When a neutral Sb-on-As antisite defect (Sb_{As}) (site 1 of 3) in In5PAs3Sb [Cm] (vs. pure elements, 30 atoms/cell) is calculated with r²SCAN, the formation energy is 0.42 eV.